Calculated properties

According to HSE06, polar orthorhombic (Pca21) Hf0.5Zr0.5O2 with Eu on 6.25% of the cation sites and compensating vacancies on 1.56% of the O sites (stress-free, one quasi-random Hf15Zr15Eu2O63 cell, single domain, axis 1 the long one and 3 along the polarization as counted from fluorite) (remark: not checked against measurements) has an elastic stiffness C44 of 88 GPa, an elastic stiffness C55 of 74 GPa and an elastic stiffness C66 of 112 GPa.
At the r²SCAN level, polar orthorhombic (Pca21) HfO₂ with Sc on 6.25% of the cation sites and compensating vacancies on 1.56% of the O sites ((111) film, +3% biaxial strain, Hf₃₀Sc₂O₆₃ SQS cell, single domain, axis 1 = long axis, axis 3 ∥ P (fluorite reference)) (remark: not checked against measurements) shows an elastic stiffness C44 of 73 GPa, an elastic stiffness C55 of -11 GPa and an elastic stiffness C66 of 81 GPa.